First-principles data

According to rVV10, a (010) slab of ZrPtGe (#62) (7.9 Å film) (remark: doubtful: it includes the strain energy of another functional's geometry) has a surface energy per unit area of 2.04 J m-2.
At the MEAM (force field) level, a (010) slab of MnFe$_2$Co$_3$ (#65) (8.0 Å film) shows a surface energy per unit area of 2.10 J m-2.
At the r2SCAN+rVV10 level, a (110) slab of Lu$_2$Zr$_2$O$_7$ (#12) (5.4 Å film) (remark: doubtful: it includes the strain energy of another functional's geometry) shows a surface energy per unit area of 1.41 J m-2.
At the optPBE-vdW level, a (110) slab of Mg$_2$NiCu (#225) (4.3 Å film) shows a surface energy per unit area of 1.03 J m-2.